DFT results

Q: What does MACE-MPA-0 (machine-learned potential) give for Ta3Bi4 (space group I4/mmm)?
A: The formation energy is 0.18 eV/atom.

Q: What does DFT-LDA give for Rh3Zn2Sb (space group P-3m1, No. 164)?
A: The formation energy is -0.43 eV/atom.

Q: What does r2SCAN+rVV10 give for PbInN (space group P4/nmm)?
A: The formation energy is 0.39 eV/atom.

Task: estimate the PET-OMat-S (machine-learned potential) result for Hf5Ni4Ge (space group P4/mmm, No. 123).
Answer: formation energy -0.40 eV/atom